DFT results

crystal, symmetry, system, experimental value, theory, remark, result
Co3Cu, P4/mmm, -, -, MEAM (force field), without LO-TO splitting, highest Γ-point phonon frequency 239 cm-1
rhombohedral AgPdMgSr, R3m, "Pd-site Pt (PtPd), on 1 of 8 sublattice sites", -, r2SCAN, -, DOS within ~0.4 eV of EF 0.357 states/eV per atom
monoclinic Ti₃Si₅C₈, Pm, "neutral Si monovacancy (VSi) (site 5 of 5), 32-atom host supercell, chemical potentials taken from the elemental phases", -, r2SCAN, "doubtful: the cell, or its vacuum, may be too small for this result", E_form 6.44 eV
CsO3Br, R3m, -, "a = 6.506, c = 8.23 Å (hexagonal)", HSE06, -, a 6.576 Å; unit-cell parameter c 8.530 Å; ρ 4.067 g/cm³; average nearest-neighbor distance ⟨dNN⟩ 1.971 Å; closest atom–atom distance 1.646 Å
monoclinic AlIn₄P₂Sb₃, C2, -, -, PBEsol, -, aggregate shear-wave velocity VS 2.259 km/s; θD from elastic constants 243.3 K
CoNiB, Fdd2, -, -, PBEsol, -, θD from elastic constants 532.2 K
hexagonal Rh₃Cr(0001) surface, P6₃/mmc, slab thickness = 6.3 Å, -, PBEsol, -, DOS within ~0.2 eV of EF 1.572 states/eV per atom; near-EF spin polarization 3.33 %; max. atomic spin moment ms 0.989 Bohr magnetons
Al₂Ga₃NP₄, -, "(010) slab, film thickness ~8 Å, plane indexed on the ordered lattice", -, HSEsol, -, ionization potential 6.11 eV